hexagonal ScGaAl [No. 187], Ta atom occupying a Sc lattice site, 1 in 12
functional: r²SCAN+SOC
density of states N(E) averaged over approximately EF ± 0.4 eV: 0.336 states/eV per atom

tetragonal VCuAl [No. 129]
functional: OFR2
density of states N(E) averaged over approximately EF ± 0.4 eV: 0.573 states/eV per atom

triclinic SrAu11Cu [No. 2], neutral Cu on the Au site (next to 8 Au and 2 Cu), 26-atom cell
functional: DFT-HSE06
remark: doubtful
density of states N(E) averaged over approximately EF ± 0.4 eV: 0.210 states/eV per atom

Sc4Hf3ZrN8 [R-3m], neutral Hf vacancy, 32-atom cell
functional: DFT-HSE06
density of states N(E) averaged over approximately EF ± 0.4 eV: 0.139 states/eV per atom